First-principles data

* Si(111) with one H on each top Si atom, etch step (*Si)SiF3 + H2O2(g) → *Si(OH) + SiF3(OH)(g) (H2O2 breaking the last Si-Si back bond; once the site has reacted with 2 HF), surface unit cell of 1.15 nm²: rev-vdW-DF2//r²SCAN+rVV10 (remark: not checked against measurements) pre-reaction adsorption energy, negative for a bound state -0.26 eV, energy change of reaction, separated reactants to products after desorption -4.93 eV, reaction energy from the separated reactants to the adsorbed products, before desorption -5.32 eV, reaction energy of the product desorption step 0.39 eV
* Si substituting for Al at the (211) twin boundary in θ-CuAl2, solute coverage 1.36 atoms/nm²: DFT (r2SCAN) (remark: not checked against measurements; may include another fault beside the boundary) segregation energy relative to the equivalent site in bulk CuAl$_{2}$ (negative if bound), most stable site -0.09 eV